Calculated properties

Calculations on tetragonal In7As6Sb [I-4m2] with PET-OMAD-S+D3(BJ) (machine-learned potential) yield an energy of formation of -0.10 eV per atom. Calculations on neutral antisite Mg on the Ir sublattice in cubic MgIr2O4 [Fd-3m] (relative to the pure elements, supercell of 28 atoms) with LDA (remark: doubtful: it includes the strain energy of another functional's geometry) yield a defect formation energy of -6.42 eV. With r²SCAN, we obtain for a (010)-oriented surface of orthorhombic MgZnO2 [Cmmm] (slab thickness = 3.9 Å) a work function of 4.88 eV. Calculations on Bi substituting for Sn in a sheet of PtZrSnSe6 (1 in 4) with r²SCAN yield a work function of 5.93 eV.